According to r2SCAN+rVV10, the (013) surface of Cs2LiNbTe4 [Fddd] has a surface energy of 0.2 J/m2.
In the lab, NbAl3 (DO22, I4/mmm) shows a density of 4.5 g/cm³ (approximate). At the r²SCAN level, D022 NbAl$_3$ [I4/mmm, #139] shows a density of 4.58 g/cm³, an energy above competing phases of -79 meV/atom, a cohesive energy of 4.78 eV/atom and a states at Fermi level of 0.13 per eV per atom.
At the PBEsol level, Au1 Dy5 Tl4 [P4/mmm, #123] shows a shear modulus of 28 GPa and a Young's modulus of 74 GPa.
At the r2SCAN+U level, MgV4O9 [P4/n] shows a volume of 11 Å³/atom.
According to Boltzmann equation in r2SCAN+rVV10, Ag1 Cu1 Si1 Te4 Zn1 [I-4, #82] has a ratio of the best direction's lattice thermal conductivity to the worst's at 300 K by the Boltzmann equation in r2SCAN of 1.27, a lattice thermal conductivity in its worst direction at 300 K by the Boltzmann equation in r2SCAN of 2.34 W/(m K), a mean width of the phonons, as a share of their frequency, in r2SCAN with dispersion forces at 300 K of 2.0 % and a mean lattice thermal conductivity at 300 K by the Boltzmann equation in r2SCAN of 2.76 W/(m K).
According to r2SCAN+rVV10, orthorhombic Sr$_2$ScGaO$_5$ has a bulk modulus of 126 GPa.
According to HSE06, Zn2Sc2O5 [R3m] has a computed least direct gap of 4.26 eV.
At the r²SCAN level, YNb3O9 [P21/m] shows a magnetic moment of 0.0 μB/atom.
According to r²SCAN, SmPtGe2 [Immm] has a formation energy of -1.0 eV/atom.
At the r²SCAN level, AgHg2InS4 [I-42m] shows a volume of 25 Å³/atom.
According to Boltzmann equation in r2SCAN+U, Fe2 Hg1 O4 [Fd-3m, #227] has a share of the lattice thermal conductivity that is tunnelling between modes at 300 K by the Boltzmann equation in r2SCAN+U of 13.27 % and a mean width of the phonons, as a share of their frequency, at 300 K by the Boltzmann equation in r2SCAN+U of 3.46 %.
According to r2SCAN+rVV10, the (11-24) surface plane of La2 Ni2 Te1 [P-6m2, #187] (spin-unpolarized) has a work function of 3.0 eV.
According to r²SCAN, the (02-21) surface plane of Co1 Fe6 [R-3m, #166] has a surface energy of 2.7 J/m2.
According to HSE06, B1 Ba1 F5 [Pmn2$_1$, #31] has a computed least direct gap of 10.04 eV and a computed band gap with spin-orbit coupling of 9.99 eV.
At the r²SCAN level, As1 Sn1 Te3 [R3m, #160] shows a computed band gap of 0.0 eV.
According to r²SCAN, the (001) surface plane of Nb5 Si3 [I4/mcm, #140] has a surface energy of 2.2 J/m2.
At the r²SCAN level, Ba2HfTiO6 [Fm-3m] shows a density of 7.29 g/cm³, an energy above competing phases of 5 meV/atom and a cohesive energy of 6.74 eV/atom.
At the HSEsol level, Br6 Se1 Tl2 [I4/m, #87] (remark: without LO-TO splitting) shows a highest zone-center phonon of 220 cm-1.
At the r²SCAN level, Ga3 Pt1 Sc4 [I4/mmm, #139] shows a density of 6.61 g/cm³, a cohesive energy of 4.59 eV/atom and a states at Fermi level of 0.31 per eV per atom.
According to HSE06, Ge1 Na2 O6 Te1 [P-31c, #163] (temperature: 300) has a lattice thermal conductivity along c at 300 K by the Boltzmann equation in HSE06 of 3.02 W/(m K).
According to r²SCAN, CaSnF6 [Fm-3m] has a density of 3.03 g/cm³, an energy above competing phases of -88 meV/atom and a cohesive energy of 4.62 eV/atom.
At the HSE06 level, Mg2 P3 Sb1 Sn2 [C2, #5] shows a computed least direct gap of 1.54 eV.
According to r2SCAN+rVV10, Ga2 Pb1 Te4 [Cccm, #66] has a formation energy of -0.4 eV/atom.
According to r2SCAN+rVV10, Hg2ZnS3 [Imm2] has a shear modulus of 19 GPa and a Young's modulus of 51 GPa.
At the r2SCAN+DMFT at 600 K with a fixed double counting, paramagnetic, with an assumed rate for phonons level, Fe3B4 [Immm] shows a resistivity at 600 K by DMFT of 91 μΩ cm.
According to Meep, on r2SCAN, Ca2Pd3Sb4 [I4/mmm] has a wire-grid extinction ratio at 365 nm of 22.4 dB and a wire-grid transmittance at 365 nm of 65 %.
According to r²SCAN, Ca1 Ni4 O8 [R-3m, #166] has a shear modulus of 58 GPa and a Young's modulus of 147 GPa.
According to Boltzmann equation in r2SCAN+rVV10, In5 Sb3 Sn1 Te1 [P1, #1] has a share of the lattice thermal conductivity that is tunnelling between modes in r2SCAN with dispersion forces at 300 K of 1.87 % and a mean width of the phonons, as a share of their frequency, in r2SCAN with dispersion forces at 300 K of 1.4 %.
At the r2SCAN+rVV10 level, the (10-11) surface plane of Te1 Zr1 [P-6m2, #187] shows a surface energy of 1.3 J/m2.
At the r²SCAN level, B12 Th1 [Fm-3m, #225] shows a shear modulus of 221 GPa and a Young's modulus of 504 GPa.
At the r²SCAN level, Mg1 Pd3 Y2 [P4/mmm, #123] shows a magnetic moment of 0.0 μB/atom.
According to strained cells' levels (r2SCAN, without spin-orbit coupling), chalcopyrite CdGeP$_2$ [I-42d, #122] (temperature: 600, bands: hse06, carriers: electrons, doping: 19) has an electrons' deformation potential of 7.7 eV.